DFT results

## Mo8 Ti1 (space group I4/mmm, #139), (100) face, 9.4 Å film
GGA-PBEsol results
density of states within about 0.2 eV of the Fermi energy: 0.865 states/eV per atom